Simulation summary

LaAg₅Zn₇ (C2, no. 5) was studied in HSE06, where its density of states within about 0.4 eV of the Fermi level equals 0.388 states/eV per atom. Sb substituting for As (Sb_As) (site 2 of 5) in BeAs₂ (C2/c, no. 15) (on 1 of 16 sublattice sites) was studied in r²SCAN, where its lattice constant a equals 10.78 Å, its lattice constant b equals 10.79 Å, its lattice constant c equals 8.409 Å, its mean distance from the doped site to its 4 nearest neighbours equals 2.498 Å and its change in volume per atom equals 2.253 %. Within MACE-MPA-0 (machine-learned potential), the (100) surface of CrB-type YGe (Cmcm) (10.6 Å film) is found to have a surface energy of 1.41 J/m². Within HSE06, Nb3Ru4Ga (R-3m) is found to have a formation energy of -0.53 eV per atom. YSeF (P4/nmm, no. 129) was studied in r²SCAN+D3(BJ)-ATM, where its hole mass (harmonic mean over directions) equals 0.454 m_e. Within r²SCAN+D3(BJ), Cl substituting for S (Cl_S) in Re₂STe₃ (P1̄, no. 2) (on 1 of 6 sublattice sites) is found to have a lattice constant a of 6.900 Å, a lattice constant b of 6.930 Å, a lattice constant c of 7.074 Å, a mean distance from the doped site to its 3 nearest neighbours of 2.430 Å and a change in volume per atom of -0.519 %. Ga substituting for Ge (Ga_Ge) (site 3 of 4) in SnGe₂Si₄ (P1, no. 1) (on 1 of 8 sublattice sites) was studied in rMS-RPBEl, where its density of states within about 0.4 eV of the Fermi level equals 0.082 states/eV per atom. Within PBEsol, SrAgCu₂ (112̄0) (R3m, no. 160) (film thickness 8.6 Å) is found to have a density of states within about 0.2 eV of the Fermi level of 0.439 states/eV per atom. Sr₂GaSbP (P2₁/m, no. 11) was studied in r²SCAN, where its formation energy equals -0.98 eV per atom. The neutral Ba vacancy (V_Ba) (site 1 of 2) in BaMoO₃ (P6₃/mmc, no. 194) (relative to the pure elements, supercell of 40 atoms) was studied in r²SCAN, where its formation energy equals 5.00 eV. Within r²SCAN, a (110)-oriented slab of ScAu (t ≈ 14 Å, outermost Sc atoms replaced with Ti) is found to have a work function of 3.94 eV. The (110) surface of MnFe3Co (Imm2) (7.9 Å film) was studied in PBEsol (remark: doubtful), where its net magnetic moment equals 0.63 μB per atom.